We ran r2SCAN on the 180° DW on (11$\bar{2}$0) in wurtzite-type GaN (armchair IDB, ε$_{11}$ = ε$_{22}$ = -1% (3 = polar axis)) (remark: not checked against measurements) and found that its σ$_{DW}$ is 398.1 mJ/m², its E$_{a}$ for one-step motion of the whole domain wall, per unit area is 340.5 mJ/m² and its polarization change across the domain wall is 275.1 μC/cm².
We ran r2SCAN on the 180° DW on (10$\bar{1}$0) in wurtzite-type LiI (IDB* model of the zigzag inversion domain boundary, ε$_{11}$ = ε$_{22}$ = +3% (3 = polar axis)) (remark: not checked against measurements) and found that its σ$_{DW}$ is 16.3 mJ/m², its E$_{a}$ for one-step motion of the whole domain wall, per unit area is 39.8 mJ/m² and its polarization change across the domain wall is 39.3 μC/cm².
When the 180° DW on (10$\bar{1}$0) in wurtzite-type Al$_{0.954}$B$_{0.046}$N (zigzag inversion domain boundary (IDB*), single random configuration of 216 sites) is calculated with r2SCAN+rVV10 (remark: not checked against measurements), the σ$_{DW}$ is 245 mJ/m² and the mean energy barrier for one-step propagation of a planar domain wall is 532 mJ/m².
We ran r2SCAN on r2SCAN+rVV10 geometries on the 180° domain wall on (10-10) in wurtzite Ga0.750Y0.250N (the zigzag inversion boundary IDB*, one random arrangement of 216 sites) (remark: not checked against measurements) and found that its σ$_{DW}$ is 161 mJ/m² and its mean energy barrier for one-step propagation of a planar domain wall is 378 mJ/m².